DFT results

We ran r2SCAN+rVV10 on rhombohedral lanthanum aluminate (11-20)/magnesium telluride (11-20) and found that its interface separation energy is 0.95 J/m2, its minimum distance across the interface d_min is 1.91 Å and its interface dipole potential is -0.39 eV.